## VMoN2 (P63/mmc), P-3m1 order with 25% unlike pairs
PET-MAD-S 1.6 (machine-learned potential) results
volume: 9.4 A^3/atom

## cubic TaCd3 (Pm-3m), +1% biaxial strain in the (001) plane, other dimensions held
DFT (PBE) results
D(E) averaged from about 0.2 eV below to about 0.2 eV above EF: 0.404 states/eV per atom
⟨vF⟩: 4.956 10⁵ m/s
strain energy per atom: 1.965 meV per atom
average in-plane stress (σxx + σyy)/2 (tensile > 0): 2.064 GPa

## hexagonal LiNa2CuSe2 (P-6m2)
DFT (PBEsol) results
volume: 19.7 A^3/atom

## cubic Na2CdSi (F-43m)
PET-MAD-S 1.6 (machine-learned potential) results
incompressibility: 39 GPa

## trigonal lanthanum yttriate (P-3m1), +3% biaxial strain in the (0001) plane, other dimensions held
DFT (PBEsol) results
average distance from each atom to its closest neighbor: 2.362 Å
min. O–1NN distance: 2.228 Å
maximum distance from O to its first-shell neighbors: 3.153 Å

## monoclinic HfTi6N7 (C2/m), -1.6% uniaxial strain along [001]
DFT (PBE) results
volume: 9.9 A^3/atom

## LaYSc2O6 (Cm), +0.75% uniaxial strain along [100]
DFT (PBEsol) results
volume: 13.1 A^3/atom

## Ti3Co3Ge2Si (P-6), +1.2% uniaxial strain along [1-100]
DFT (PBEsol) results
volume: 13.1 A^3/atom